Simulation summary

At the r2SCAN level, tetragonal TaAu6Al in P4/mmm shows a heat of formation of 0.0 eV/atom. According to optB86b-vdW, In2GaAl2Sb5 in Imm2 (remark: doubtful: it includes the strain energy of another functional's geometry) has a heat of formation of -0.1 eV/atom. According to PBEsol, HfPt5Al4 in P4/mmm has a heat of formation of -1.0 eV/atom. According to rVV10, trigonal H2Cd2O3 in P-3m1 has a heat of formation of -1.1 eV/atom. According to HSE06, hexagonal BeZn2OTe2 in P63mc has a heat of formation of -0.8 eV/atom. At the HSE06 level, PdCuSn2 in Fm-3m (remark: doubtful: it includes the strain energy of another functional's geometry) shows a heat of formation of -0.1 eV/atom. According to WC, orthorhombic BaSrLa2Ag8 in Immm (remark: doubtful: it includes the strain energy of another functional's geometry) has a heat of formation of -0.2 eV/atom. At the HSE06 level, trigonal ScAl2Si2 in P-3m1 shows a heat of formation of -0.3 eV/atom. At the PBEsol level, cubic CoAl2 in Fm-3m shows a heat of formation of -0.3 eV/atom. According to HSE06, tetragonal Cd3Zr in P4/mmm (remark: doubtful: it includes the strain energy of another functional's geometry) has a heat of formation of -0.1 eV/atom. According to r2SCAN, PdAgC2 in R-3m has a heat of formation of 1.7 eV/atom. According to r2SCAN, rhombohedral Ga2Al3As4Sb in R3m has a heat of formation of -0.5 eV/atom. According to SevenNet-0 (machine-learned potential), RuIrCuAl3 in P2/m has a heat of formation of -0.5 eV/atom. At the PBEsol level, Cs5AuS2Se in P4/mmm shows a heat of formation of -0.9 eV/atom. According to PBEsol, rhombohedral V3Mo3Sb2 in R32 has a heat of formation of -0.2 eV/atom. At the PBEsol level, Na2PbCl4 in Cmmm shows a heat of formation of -1.5 eV/atom. At the r²SCAN+D3(BJ) level, monoclinic Sc2BiSbSe4Te2 in Cm shows a heat of formation of -1.1 eV/atom. According to SevenNet-0 (machine-learned potential), cubic CuAuSn in F-43m has a heat of formation of 0.0 eV/atom. According to vdW-DF-cx, Ba2AgCuP2 in P-6m2 has a heat of formation of -0.8 eV/atom. According to rVV10, monoclinic TiClBr3 in Cc has a heat of formation of -1.6 eV/atom. At the HSE06 level, tetragonal In4C2SSe in I-4 (remark: doubtful: it includes the strain energy of another functional's geometry) shows a heat of formation of 0.1 eV/atom. According to PBEsol, orthorhombic La3TaO7 in C2221 has a heat of formation of -3.4 eV/atom. According to PBEsol, monoclinic Ag2HfCl2Br4 in C2/m has a heat of formation of -1.1 eV/atom. At the PET-MAD-S 1.6 (machine-learned potential) level, rhombohedral Mg2Sc2Rh3 in R-3m shows a heat of formation of -0.7 eV/atom.